DFT results

Task: estimate the one-shot HSE06 on r2SCAN+rVV10 orbitals and geometries result for a free-standing (001) film of 6 cation layers cut from tetragonal (P42/nmc) Hf0.5Zr0.5O2 (indexed on a 3.6 × 3.6 × 5.2 Å cell, Hf and Zr in alternate planes, with 4 H2O taken up on each face per 26 Å² cell) (remark: not checked against measurements).
Answer: parent bulk phase energy with the monoclinic (P21/c) bulk set to zero 125.5 meV per cation

Task: estimate the r2SCAN on r2SCAN+rVV10 geometries result for an unsupported 5-cation-layer (111) slab cleaved from ferroelectric o-HfO2 (Pca21) (polar axis c, with 1 × (O²⁻ added on the positive face and O²⁻ taken off on the negative face) per 45 Å² cell) (remark: not checked against measurements).
Answer: parent bulk phase energy with the monoclinic (P21/c) bulk set to zero 61.7 meV per cation and vacuum level difference between the polar faces (positive minus negative) 0.85 eV

Task: estimate the PBEsol on r2SCAN+rVV10 geometries result for a free-standing (112) slab of tetragonal (P42/nmc) ZrO2 with 8 cation layers (indexed with a = 3.6 Å, b = 3.6 Å, c = 5.2 Å, 1 × (O → NH) per 37 Å² on each surface) (remark: not checked against measurements).
Answer: parent bulk phase energy with the monoclinic (P21/c) bulk set to zero 78.7 meV per cation